Compound; Symmetry; Case; Functional; Remark; Result
MgAl₁₁N₈As₄; Cm, #8; near pair; HSE06; -; density of states within about 0.4 eV of the Fermi level 0.068 states/eV per atom
Zn2SeTe; I-42d; (110) surface, 18.6 Å film; r2SCAN; -; ionization energy 5.7 eV
(010)-oriented ordered In₀.₄Al₀.₆P₀.₈Sb₀.₂ surface; Cm, #8; film thickness 6.1 Å; HSE06; -; electron affinity 4.7 eV
Au6Cu3Ga2; P-1; (100) surface, 13.7 Å film; PBEsol; doubtful: the cells may differ in a second way, such as a distortion that only some of them made, so their differences needn't come from the stated change; surface energy 1.1 J/m²
titanium cobalt nickel silicide Ti₂CoNiSi₂; Pmc2₁, #26; (010) facet, film thickness 20.7 Å; r2SCAN; -; density of states within about 0.2 eV of the Fermi level 0.740 states/eV per atom
mercury zinc telluride Hg₂Zn₅Te₇; I4̄m2, #119; neutral Te-on-Zn antisite defect (Te_Zn) (site 2 of 3), supercell size: 28 atoms; r2SCAN; -; "mean outward shift of the defect site's first shell of neighbours 0.303 Å; largest shift of a host atom 0.522 Å"
TaMo3Se7Cl; Cm; far pair; MS0; doubtful: it includes the strain energy of another functional's geometry; interaction energy of the pair (negative for attraction) -1.185 eV
Sc₂GeTe; P6₃/mmc, #194; substitutional Sb impurity at the Ge site (Sb_Ge), 1-in-8 replacement; PET-MAD-S 1.6 (machine-learned potential); -; substitution energy -0.7 eV